Task: estimate the r²SCAN result for Ca2ZnAlO3(PO4) (P21).
Answer: mass per unit volume 3.38 g/cc, E_hull (compound itself excluded from the hull) 74 meV/atom and cohesive energy per atom 5.57 eV atom⁻¹

Q: What does r2SCAN+rVV10 give for CaMg2Mn2(CN2)5 (C2/m)?
A: The electron density-of-states effective mass is 2.01 m_0, the density of states effective mass of holes mdh is 2.82 m_0, the minimum CB to CB+1 separation ΔE_min around the CBM is 0.13 eV, the effective electron mass mn* in the direction of lowest mass is 0.97 m_0, the energy of the lowest opposite-spin conduction state above the conduction band minimum is 0.00 eV and the interband spacing to the next-higher band at the electron band edge is 0.23 eV.

Task: estimate the r²SCAN result for H(i) in ordered CoRhGa1.5Al0.5 (Pn-3m).
Answer: H–host binding energy for a single guest atom -0.96 eV, ΔV_rel(H_i) 4.6 Å³ and Δμ_tot of the cell upon incorporation of a single H atom 0.09 Bohr magnetons

Q: What does r²SCAN give for the (20-3) surface plane of Na2Ba4(O2)5 (C2/m)?
A: The ionization energy is 4.30 eV.

Task: estimate the r²SCAN result for Sc3HgC (Pm-3m).
Answer: shear modulus G 68 GPa and Young's modulus E 167 GPa

Task: estimate the r²SCAN result for Ca6Mg19Al4 (F-43m).
Answer: average volume per atom 25.0 Å³/atom

Task: estimate the revTPSS result for Sc2NbAlC2 (P63/mmc).
Answer: magnetization M 0.00 Bohr magnetons per atom

Task: estimate the r²SCAN result for neutral V(Ga) in Ta10Ir2Ga3 (Pnnm).
Answer: net moment change per monovacancy (ΔM_vac) 0.00 Bohr magnetons

Q: What does r²SCAN give for ZnMoN2 (P63mc) (elements: metals)?
A: The E_form of the lowest-energy stoichiometric antisite pair is 5.84 eV.

Task: estimate the r²SCAN result for Mn9Ga8S20 (P3m1).
Answer: bulk modulus K 22 GPa

Q: What does r²SCAN give for Ba11Au12Bi12 (P6322)?
A: The shear modulus G is 22 GPa and the Young's modulus E is 55 GPa.

Task: estimate the r²SCAN result for SrCaCu2Al (Imm2).
Answer: calculated band-gap energy 0.00 eV